DFT results

compound & space group & theory & result \\
\hline
Sr$_{6}$PtZn & P-31c, no. 163 & r2SCAN & average Bader charge of Sr 0.89 e; average Bader charge of Pt -2.81 e; average Bader charge of Zn -2.50 e \\
RhSnRuO6 & P42nm & r2SCAN & G 101 GPa; Young's modulus 266 GPa; transverse contraction ratio 0.32; calculated density 7.00 g/cm3; bulk modulus 237 GPa; universal anisotropy index A^U 1.9 \\